cubic TaRuFeAl (space group F-43m), (110) surface plane, t_film = 8.5 Å; r²SCAN; surface formation energy 2.79 J/m^2
Ba3SnCl2 (space group Immm), (100) surface, 9.5 Å film; r²SCAN; surface formation energy 0.50 J/m^2
Ca3Zn4 (space group Immm), (010) surface, 6.6 Å film; GGA-PBEsol; surface formation energy 0.88 J/m^2
monoclinic Y6CuSe3S2 (space group C2/m), (010) surface plane, t_film = 17.8 Å; PET-OMat-S (machine-learned potential); surface formation energy 0.84 J/m^2
Mg3Pd4Al2 (space group P-3m1), (10-11) surface, 10.3 Å film; HSE03 (remark: doubtful: it includes the strain energy of another functional's geometry); surface formation energy 1.47 J/m^2
tetragonal SrMg2Rh2 (space group P4/mbm), (100) surface plane, t_film = 3.9 Å; PET-MAD-S 1.6 (machine-learned potential); surface formation energy 1.17 J/m^2
monoclinic ordered Hf0.5Ti0.5Ni (space group P21/m), (010) surface plane, t_film = 7.9 Å; r²SCAN; surface formation energy 2.28 J/m^2
orthorhombic YNbN2 (space group Pnma), (100) surface plane, t_film = 14.0 Å; r2SCAN+SOC; surface formation energy 2.65 J/m^2
tetragonal NiCu4 (space group I4/m), (110) surface plane, t_film = 11.9 Å; r²SCAN; surface formation energy 1.98 J/m^2
rhombohedral Be6NiZn (space group R-3m), (11-20) surface plane, t_film = 5.5 Å; r²SCAN; surface formation energy 1.78 J/m^2
orthorhombic ZrNi5B2 (space group Immm), (100) surface plane, t_film = 8.4 Å; HSE03 (remark: doubtful: it includes the strain energy of another functional's geometry); surface formation energy 2.43 J/m^2
orthorhombic ZrAu3 (space group Pmmn), (100) surface plane, t_film = 7.2 Å; GGA-PBEsol; surface formation energy 1.51 J/m^2